First-principles data

Task: estimate the r2SCAN+rVV10 result for LuAuS2 in R-3m.
Answer: bulk modulus K 68 GPa

Task: estimate the r²SCAN result for Tl2CaO4 in No. 63.
Answer: net spin moment 0.00 μ_B/atom

Task: estimate the r2SCAN+rVV10 result for Sr3PbSe in P4/mmm.
Answer: density 4.95 g/cm^3 and cohesive energy E_c 3.47 eV/atom

Task: estimate the r2SCAN+rVV10 result for ordered Ba0.5Ca0.5Cl4 in No. 12.
Answer: formation energy -1.77 eV/atom

Q: What does r²SCAN give for Hf2Ni in No. 140?
A: The net spin moment is 0.00 μ_B/atom.

Q: What does HSE06 give for P2TeO7 in No. 4?
A: The computed band gap is 5.25 eV.

Q: What does r2SCAN+rVV10 give for ScNb3C4 in No. 123?
A: The atomic volume is 11.4 Å³/atom.

Task: estimate the r2SCAN+rVV10 result for RbCuBr2 in No. 140.
Answer: atomic volume 31.8 Å³/atom

Q: What does BEEF-vdW against the same structure give for La2Cu in C2/m (compare: structure)?
A: The BEEF-vdW energy difference, this structure minus the lower one in its trial report is 27 meV atom⁻¹.

Task: estimate the r²SCAN result for CsPbSb in No. 44.
Answer: computed direct band gap 0.85 eV

Task: estimate the r2SCAN+rVV10 result for Si2PF11 in Cm.
Answer: formation energy -3.14 eV/atom

Q: What does PBEsol give for Pt3TlP in No. 99?
A: The net spin moment is 0.00 μ_B/atom.

Task: estimate the HSE06 result for wurtzite magnesium selenide in No. 186.
Answer: computed band gap 3.68 eV
Experimentally, MgSe (zinc blende, F-43m) has a band gap of 4.05 eV (300 K).

Q: What does r²SCAN give for lithium nitride hydride (Li4NH) in No. 88?
A: The density is 1.23 g/cm^3 and the energy relative to competing phases is -3 meV atom⁻¹.

Task: estimate the r2SCAN+rVV10 result for PaPS in No. 14.
Answer: total (electronic + ionic) dielectric constant 33.9

Task: estimate the r²SCAN result for SrCu2O2 in No. 141.
Answer: hole effective mass in the heaviest direction 5.204 mₑ and energy separation to the next band at the valence band maximum 0.00 eV

Q: What does r2SCAN+rVV10 give for LaRuCN in No. 47?
A: The density is 7.69 g/cm^3, the cohesive energy E_c is 6.21 eV/atom and the density of states at the Fermi level is 0.421 per eV per atom.

Q: What does linear response in PBEsol give for Th2Re3Tc in No. 194?
A: The electron-phonon coupling constant λ is 0.62.

Q: What does r²SCAN give for Li2CaTiO4 in No. 62?
A: The atomic volume is 11.7 Å³/atom.

Q: What does r²SCAN give for TaNb2InC2 in No. 160?
A: The computed band gap is 0.00 eV.

Q: What does PBEsol, quasi-harmonic to first order give for LiCuAl in No. 189?
A: The direction-averaged linear CTE at 300 K from PBEsol is 19.8 ppm/°C and the Grüneisen γ (PBEsol, 300 K) is 1.64.

Q: What does r2SCAN+rVV10 give for K3Au3P2 in No. 166?
A: The net spin moment is 0.00 μ_B/atom.

Q: What does r2SCAN+rVV10 give for α-thallium(I) tellurite?
A: The net spin moment is 0.00 μ_B/atom.

Q: What does r2SCAN+rVV10 give for Tl2HgSnTe4 in No. 121?
A: The density is 7.90 g/cm^3, the energy relative to competing phases is -17 meV atom⁻¹ and the cohesive energy E_c is 2.66 eV/atom.